Computed values

| crystal | space group | functional | result | experimental value |
|---|---|---|---|---|
| α-MoHg2O4 | C2/c | r2SCAN+rVV10 | crystal density 8.34 g cm⁻³; E_hull (compound itself excluded from the hull) -18 meV per atom; cohesive energy of the solid 4.10 eV/atom | - |
| PtBa2 | R-3m | r²SCAN | crystal density 5.66 g cm⁻³; E_hull (compound itself excluded from the hull) -37 meV per atom; cohesive energy of the solid 3.97 eV/atom; density of states at the Fermi energy 0.45 per eV per atom | - |
| Pd2CdPb | Fm-3m | r²SCAN | crystal density 11.95 g cm⁻³; E_hull (compound itself excluded from the hull) 62 meV per atom; cohesive energy of the solid 3.33 eV/atom; density of states at the Fermi energy 0.31 per eV per atom | - |
| Al9Co2 | P2_1/c | r²SCAN | crystal density 3.71 g cm⁻³; E_hull (compound itself excluded from the hull) -17 meV per atom; cohesive energy of the solid 4.08 eV/atom; density of states at the Fermi energy 0.23 per eV per atom | density = 3.572 g/cm³ (X-ray), cohesive energy = 3.88 eV per atom (monoclinic, derived from measured formation enthalpy and elemental cohesive energies) |
| Pt2Si | I4/mmm | r²SCAN | crystal density 15.00 g cm⁻³; cohesive energy of the solid 6.09 eV/atom; density of states at the Fermi energy 0.23 per eV per atom | density = 16.268 g/cm³ (X-ray) |
| ZnBa2TeO6 | Fm-3m | r²SCAN | crystal density 6.92 g cm⁻³; E_hull (compound itself excluded from the hull) -42 meV per atom; cohesive energy of the solid 4.69 eV/atom | - |
| RhMg2 | I4/mmm | r²SCAN | crystal density 4.99 g cm⁻³; E_hull (compound itself excluded from the hull) -27 meV per atom; cohesive energy of the solid 3.38 eV/atom; density of states at the Fermi energy 0.30 per eV per atom | - |
| Li4Ti5O12 | C2/c | r²SCAN | crystal density 3.50 g cm⁻³; E_hull (compound itself excluded from the hull) 5 meV per atom; cohesive energy of the solid 6.10 eV/atom | Li4Ti5O12 (spinel, Fd-3m): density = 3.5 g/cm³ (theoretical (X-ray) density) |
| Pd3Ca | P6_3/mmc | r²SCAN | crystal density 8.62 g cm⁻³; E_hull (compound itself excluded from the hull) 86 meV per atom; cohesive energy of the solid 4.08 eV/atom; density of states at the Fermi energy 0.89 per eV per atom | - |
| Sr2Ir2Al | C2/c | GGA-PBE | crystal density 8.30 g cm⁻³; E_hull (compound itself excluded from the hull) 19 meV per atom; cohesive energy of the solid 4.73 eV/atom; density of states at the Fermi energy 0.46 per eV per atom | - |
| Ag2Ni3Ge | P-1 | r²SCAN | crystal density 9.60 g cm⁻³; E_hull (compound itself excluded from the hull) 116 meV per atom; cohesive energy of the solid 3.98 eV/atom; density of states at the Fermi energy 0.47 per eV per atom | - |
| PtLi2Sb | F-43m | r2SCAN+rVV10 | crystal density 8.85 g cm⁻³; E_hull (compound itself excluded from the hull) -24 meV per atom; cohesive energy of the solid 3.75 eV/atom; density of states at the Fermi energy 0.30 per eV per atom | - |
| Al4Pa | Imma | BEEF-vdW | crystal density 5.87 g cm⁻³; density of states at the Fermi energy 1.05 per eV per atom | - |
| Mg3Li4O5 | R-3m | BEEF-vdW | crystal density 2.77 g cm⁻³ | - |
| ZrScPo2Te2 | P2/m | r2SCAN+rVV10 | crystal density 7.05 g cm⁻³; cohesive energy of the solid 4.30 eV/atom; density of states at the Fermi energy 0.351 per eV per atom | - |
| SnTi3LaSb3 | Fmm2 | r²SCAN | crystal density 6.88 g cm⁻³; E_hull (compound itself excluded from the hull) 43 meV per atom; cohesive energy of the solid 4.33 eV/atom; density of states at the Fermi energy 0.37 per eV per atom | - |
| NdIr3B2 | P6/mmm | GGA-PBEsol | crystal density 15.23 g cm⁻³; density of states at the Fermi energy 0.42 per eV per atom | - |
| Bi2Ba2O5 | C2/c | r2SCAN+rVV10 | crystal density 7.24 g cm⁻³; cohesive energy of the solid 4.73 eV/atom | - |
| SnAlBaH | P3m1 | r2SCAN+rVV10 | crystal density 4.89 g cm⁻³; E_hull (compound itself excluded from the hull) -93 meV per atom; cohesive energy of the solid 3.58 eV/atom | - |
| Sn6Ni6Ta5 | P31m | r²SCAN | crystal density 11.03 g cm⁻³; E_hull (compound itself excluded from the hull) 113 meV per atom; cohesive energy of the solid 5.26 eV/atom; density of states at the Fermi energy 0.25 per eV per atom | - |
| Yb8Si11 | Imm2 | r2SCAN+rVV10 | crystal density 7.35 g cm⁻³; E_hull (compound itself excluded from the hull) 5 meV per atom; cohesive energy of the solid 4.41 eV/atom; density of states at the Fermi energy 0.80 per eV per atom | - |
| SrSn3S4 | Cmc21 | r²SCAN | crystal density 4.60 g cm⁻³; E_hull (compound itself excluded from the hull) 11 meV per atom; cohesive energy of the solid 3.90 eV/atom | - |
| ScNdTe3 | C2/c | r²SCAN | crystal density 5.42 g cm⁻³; E_hull (compound itself excluded from the hull) 75 meV per atom | - |
| Chevrel-phase Mo6ErSe8 | - | r²SCAN | crystal density 7.45 g cm⁻³; E_hull (compound itself excluded from the hull) 23 meV per atom; density of states at the Fermi energy 0.50 per eV per atom | - |